First-principles data

1. Nb4CN in P21/m, (010) surface, 7.8 Å film: DFT-PBEsol electron work function 3.51 eV
2. In2Ga2AlP5 in No. 8, neutral Li interstitial defect, 30-atom cell: DFT-PBEsol largest displacement magnitude among host-lattice atoms 0.091 Å